| Compound | Symmetry | Method | Result |
|---|---|---|---|
| monoclinic Ca₄Nb₂₅O₄₀ | P2/m, No. 10 | DFT-r2SCAN | ΔR between polarizations at 633 nm 17 points; mean imaginary relative permittivity ε″ due to interband transitions in the 800–2500 nm range 8.0; spectrally averaged (700–1350 nm) volume-normalised absorption of a small nanosphere in water 5.9 μm² per μm³; spectrally averaged (400–700 nm) volume-normalised absorption of a small nanosphere in water 17.5 μm² per μm³ |
| ScHf3N4 | Pm-3m | DFT-r2SCAN | ΔR between polarizations at 633 nm 0 points; mean imaginary relative permittivity ε″ due to interband transitions in the 800–2500 nm range 3.8; spectrally averaged (700–1350 nm) volume-normalised absorption of a small nanosphere in water 0.72 μm² per μm³; spectrally averaged (400–700 nm) volume-normalised absorption of a small nanosphere in water 65.3 μm² per μm³ |
| cubic ScZrOs₂ | Fm3̄m, No. 225 | DFT-r2SCAN | ΔR between polarizations at 633 nm 0 points; mean imaginary relative permittivity ε″ due to interband transitions in the 800–2500 nm range 10.2; spectrally averaged (700–1350 nm) volume-normalised absorption of a small nanosphere in water 9.0 μm² per μm³; spectrally averaged (400–700 nm) volume-normalised absorption of a small nanosphere in water 7.6 μm² per μm³ |
| Li3Ta12O31 | Pm | DFT-r2SCAN | ΔR between polarizations at 633 nm 1 points; mean imaginary relative permittivity ε″ due to interband transitions in the 800–2500 nm range 0.0; spectrally averaged (700–1350 nm) volume-normalised absorption of a small nanosphere in water 0.308 μm² per μm³; spectrally averaged (400–700 nm) volume-normalised absorption of a small nanosphere in water 0.2 μm² per μm³ |
| orthorhombic Li₂Ti₃O₆ | Fddd, No. 70 | DFT-r2SCAN | ΔR between polarizations at 633 nm 0 points; mean imaginary relative permittivity ε″ due to interband transitions in the 800–2500 nm range 6.1; spectrally averaged (700–1350 nm) volume-normalised absorption of a small nanosphere in water 32.69 μm² per μm³; spectrally averaged (400–700 nm) volume-normalised absorption of a small nanosphere in water 3.9 μm² per μm³ |
| YB12 | Fm-3m | DFT-r2SCAN | ΔR between polarizations at 633 nm 0 points |
| orthorhombic CuS | Cmcm | r2SCAN+rVV10 | ΔR between polarizations at 633 nm 26 points |
| BaAlGeF | P4/nmm | DFT-r2SCAN | ΔR between polarizations at 633 nm 5 points; mean imaginary relative permittivity ε″ due to interband transitions in the 800–2500 nm range 2.1; spectrally averaged (700–1350 nm) volume-normalised absorption of a small nanosphere in water 1.43 μm² per μm³; spectrally averaged (400–700 nm) volume-normalised absorption of a small nanosphere in water 3.3 μm² per μm³ |